Calculated properties

[r2SCAN] BaAg2InSn (space group Imm2, no. 44): mean Bader charge (Ba) = 1.29 e, mean Bader charge (Ag) = -0.42 e, mean Bader charge (In) = 0.04 e, mean Bader charge (Sn) = -0.48 e
[r2SCAN+rVV10] C16H15Cl2NO2S (space group P-1, no. 2): mean Bader charge (C) = 0.03 e, mean Bader charge (H) = 0.07 e, mean Bader charge (O) = -1.38 e, mean Bader charge (N) = -1.29 e, mean Bader charge (S) = 3.03 e, mean Bader charge (Cl) = -0.22 e